DFT results

Task: estimate the r2SCAN+rVV10 result for neutral hydrogen in an interstitial position (Hᵢ) in Ni₆In₂N (#123) (36-site supercell, all Δμ = 0 relative to the elemental phases).
Answer: formation energy -0.52 eV

Task: estimate the LAK result for a neutral H interstitial in LiBa4Ta3O12 (Im-3m) (40-atom cell, from the pure elements) (remark: doubtful: it includes the strain energy of another functional's geometry).
Answer: formation energy 1.68 eV

Q: What does SevenNet-0 (machine-learned potential) give for a neutral zirconium interstitial (Zrᵢ) in Hf₂Zr₂Co₂In₅ (#10) (33-site supercell, all Δμ = 0 relative to the elemental phases) (remark: doubtful: a label or description may not fit the structure that was computed)?
A: The formation energy is 1.67 eV.

Q: What does r2SCAN give for a neutral vacant palladium site (Va_Pd) (next to 4 Pd and 8 Pt) in IrPt₄Pd₃ (#12) (32-site supercell, all Δμ = 0 relative to the elemental phases)?
A: The formation energy is 1.05 eV.

Task: estimate the PBEsol result for a neutral Br interstitial in Cs2SnHgBr6 (R-3) (30-atom cell, from the pure elements) (remark: doubtful).
Answer: formation energy 0.00 eV

Task: estimate the HSE06 result for a neutral Pb-on-Sn antisite (next to 6 S) in Pb3SnS3Se (Cm) (48-atom cell, from the pure elements) (remark: doubtful: it includes the strain energy of another functional's geometry).
Answer: formation energy -0.42 eV

Q: What does PBEsol give for a neutral vacant phosphorus site (Va_P) (next to 1 Al and 3 In) in In₂AlP₃ (#21) (24-site supercell, all Δμ = 0 relative to the elemental phases)?
A: The formation energy is 2.71 eV.

Q: What does PBEsol give for neutral copper in an interstitial position (Cuᵢ) in Cs₂NaVO₄ (#11) (32-site supercell, all Δμ = 0 relative to the elemental phases)?
A: The formation energy is 3.30 eV.